Simulation summary

Task: estimate the HSE06 on r²SCAN+rVV10 geometries result for a free-standing (001) film of 6 cation layers cut from polar orthorhombic (Pca21) HfO2 (polar axis c, with 1 H2O taken up on each face and 1 × (H⁺ taken off on the positive face and H⁺ added on the negative face) per 26 Å² cell) (remark: not checked against measurements; rough, as the bare film leaves this phase).
Answer: H<sub>2</sub>O uptake energy per cell with respect to the clean slab (negative values favor uptake) -2.120 eV